Simulation summary

Formula	Case	Method	Remark	Core-level C 1s binding energy (from the vacuum level of the adsorbate-free surface, calibrated to one measured line) [eV]
OH-terminated α-cristobalite SiO2(101) bearing 4.9 single Si–OH groups per square nanometer	C atom (in C3H8ClOSi; bonded to 2 H and 2 C) of the adsorbed product of the step O-Si(nPr)Cl2* + H2O → O-Si(nPr)Cl(OH)* + HCl (earlier: Si(nPr)Cl3 binds at O-H and loses Cl as HCl), surface coverage 0.61 nm⁻²	HSE06 ΔSCF on r2SCAN+rVV10 geometries	its lab check passed, but had no case like this; the product may have lower forms	290.32